DFT results

r2SCAN molecular dynamics predicts that the recoil ejection of OH from the surface of Si0.5Ge0.5(100)-(2×1) with one H per dimer atom plus 19.6 additional O per nm² (surface-normal impulse toward the vacuum on all of OH, linked to the slab by 1 O–Si bond, its O located 1.43 Å below the uppermost atom, 1.22 nm² cell at 0 K) (remark: not checked against measurements) has an outward kinetic energy left to the OH once it has escaped (estimated after a recoil of 7.25 eV) of 0.20 eV and an outward kinetic energy left to the OH once it has escaped (estimated after a recoil of 8.515 eV) of 1.77 eV. r2SCAN molecular dynamics predicts that the recoil ejection of OH from the surface of hydroxylated MgO(111), with 13.1 bridging OH per nm² (kick along the outward normal to the group OH as a whole, which has 3 O-Mg bonds to the surface and whose O lies 0.96 Å below the highest atom, 0.91 nm² cell at 0 K) (remark: not checked against measurements) has an outward kinetic energy left to the OH once it has escaped (estimated after a recoil of 7.394 eV) of 0.61 eV and an outward kinetic energy left to the OH once it has escaped (estimated after a recoil of 8.706 eV) of 1.83 eV. r2SCAN molecular dynamics predicts that the recoil ejection of OH from the surface of GaAs(110) with a single OH on each outermost Ga and a single H on each outermost As (surface-normal impulse toward the vacuum on all of OH, linked to the slab by 1 O–Ga bond, its O located 0.49 Å below the uppermost atom, 1.35 nm² cell at 0 K) (remark: not checked against measurements) has an outward kinetic energy left to the OH once it has escaped (estimated after a recoil of 4.743 eV) of 0.12 eV and an outward kinetic energy left to the OH once it has escaped (estimated after a recoil of 6.211 eV) of 1.75 eV.